Ca₂NiN₂ (calcium nickel nitride) in I4/mmm, (101)-oriented surface, Ca termination above N, from the bulk band edges | DFT (r2SCAN) | electron affinity (EA): 1.46 eV
Sr₅W₃O₁₄ (strontium tungsten oxide) in Cc, (001)-oriented surface, Sr termination above Sr and O, from the bulk band edges | DFT (r2SCAN) | electron affinity (EA): 0.67 eV
CrF₅ (chromium fluoride) in Pbcm, (110)-oriented surface, F termination above 2 F, from the bulk band edges | hybrid DFT (HSE06) | electron affinity (EA): 7.87 eV
Al₇S₁₀ (aluminum sulfide) in R32, (112̄0)-oriented surface, 2 S termination above 2 Al, from the bulk band edges | DFT (r2SCAN) | electron affinity (EA): 3.84 eV
Ba₂GeAs₂ in P2₁/c, (001)-oriented surface, Ge termination above Ba, from the bulk band edges | r2SCAN+rVV10 | electron affinity (EA): 2.56 eV
RuGa3 in P42/mnm, (111) surface, ending in 2 Ga over Ru, from the bulk band edges | DFT (r2SCAN) | electron affinity (EA): 4.02 eV
Ba₄Zr₃O₁₀ (barium zirconium oxide) in I4/mmm, (102)-oriented surface, ZrO₂ termination above BaO, BaO, ZrO₂ and BaO, from the bulk band edges | hybrid DFT (HSE06) | electron affinity (EA): 0.62 eV
Sr₃Se₂S in Immm, (103)-oriented surface, Sr₃Se₂S termination above Sr₃Se₂S, from the bulk band edges | r2SCAN+rVV10 | electron affinity (EA): 2.16 eV
double perovskite NbYBa₂O₆, (111)-oriented surface, a half layer of Y termination above BaO₃, from the bulk band edges | hybrid DFT (HSE06) | electron affinity (EA): -0.75 eV
InOF in Fddd, (011)-oriented surface, a half layer of F termination above O, from the bulk band edges | hybrid DFT (HSE06) | electron affinity (EA): 4.75 eV
Sr2Ti6O13 in C2/m, (100) surface, ending in half a plane of O over Sr, from the bulk band edges | r2SCAN+U | electron affinity (EA): 2.43 eV
alpha-Zn₂BaAs₂, (001)-oriented surface, As termination above Zn, from the bulk band edges | DFT (r2SCAN) | electron affinity (EA): 3.85 eV
C₁₅H₁₆AgN₃O₃S in P1̄, (100)-oriented surface, H (out of CH₃S) termination above a half layer of H, C, a half layer of H, CH₂S (out of CH₃S) and C, from the bulk band edges | hybrid DFT (HSE06) | electron affinity (EA): 1.78 eV
CoPO₃F·3H₂O in P1̄, (111̄)-oriented surface, 2 O termination above 2 H, from the bulk band edges | hybrid DFT (HSE06) | electron affinity (EA): 2.81 eV
dittmarite-type KNiPO₄·H₂O, (110)-oriented surface, H termination above O and O, from the bulk band edges | r2SCAN+U | electron affinity (EA): 1.35 eV
Mg₂ZnN₂ (magnesium zinc nitride) in I4/mmm, (001)-oriented surface, Mg termination above N, from the bulk band edges | DFT (r2SCAN) | electron affinity (EA): 2.24 eV
Cs₂In₂Te₆O₁₆ in P1̄, (012)-oriented surface, O termination above a half layer of Te, O, O and O, from the bulk band edges | hybrid DFT (HSE06) | electron affinity (EA): 2.47 eV
cubic TiCaO₃ in Pm3̄m, (100)-oriented surface, TiO₂ termination above CaO, from the bulk band edges | hybrid DFT (HSE06) | electron affinity (EA): 3.05 eV
Ba₂SmNbO₆ (barium samarium niobium oxide) in Fm3̄m, (110)-oriented surface, 2 O termination above Ba₂SmNbO₂, from the bulk band edges | DFT (r2SCAN) (remark: 4f levels left out) | electron affinity (EA): 2.33 eV
ZnSe₂O₅ in Pbcn, (110)-oriented surface, O termination above Zn, from the bulk band edges | DFT (r2SCAN) | electron affinity (EA): 3.38 eV
GaCr₃HfSe₈ (gallium chromium hafnium selenide) in R3m, (011̄2)-oriented surface, 3 Se termination above Cr₂Se, from the bulk band edges | hybrid DFT (HSE06) | electron affinity (EA): 5.11 eV
AgPdRhO₄ (silver palladium rhodium oxide) in Imma, (110)-oriented surface, 2 O termination above PdRh, from the bulk band edges | hybrid DFT (HSE06) | electron affinity (EA): 5.10 eV
Ba₅Sb₃ (barium antimonide) in P6₃/mcm, (0001)-oriented surface, a half layer of Ba termination above Ba₃Sb₃, from the bulk band edges | r2SCAN+rVV10 | electron affinity (EA): 1.81 eV
C₁₃H₁₁CdCl₂NO₅ in P2₁, (001)-oriented surface, H termination above H and CN, from the bulk band edges | hybrid DFT (HSE06) | electron affinity (EA): 2.95 eV